[rev-vdW-DF2] CH3CH* + O* → CH2CH* + OH* step on the (321) surface of Mo: TS C···H distance (bond cleavage) = 1.42 Å, d(H–O) at the transition state for the incipient bond = 1.23 Å, abs(ν_imag) at the TS, rigid slab = 1511 cm⁻¹, Bader charge on the adsorbate in the transition state (net) = -1.57 e, ΔZPE‡ (forward) = -0.12 eV
[rev-vdW-DF2] the reaction cyclo[C(C(CH)(CH3))CHCHC(CH3)(O)CHCH]* + O* → cyclo[C(C(CH)(CH3))CCHC(CH3)(O)CHCH]* + OH* on Ru(10-11): TS C···H distance (bond cleavage) = 1.51 Å, d(H–O) at the transition state for the incipient bond = 1.22 Å, abs(ν_imag) at the TS, rigid slab = 1521 cm⁻¹, Bader charge on the adsorbate in the transition state (net) = -2.02 e, ΔZPE‡ (forward) = -0.14 eV
[rev-vdW-DF2] the reaction Ir(CH2CHCH2)2* + O* → Ir(CH2CHCH2)(CH2CCH2)* + OH* on Ir(111) (remark: the barrier may be far too high, as the path may not begin at the reactant's lowest pose): TS C···H distance (bond cleavage) = 1.30 Å, d(H–O) at the transition state for the incipient bond = 1.32 Å, abs(ν_imag) at the TS, rigid slab = 1250 cm⁻¹, Bader charge on the adsorbate in the transition state (net) = -0.53 e, ΔZPE‡ (forward) = -0.14 eV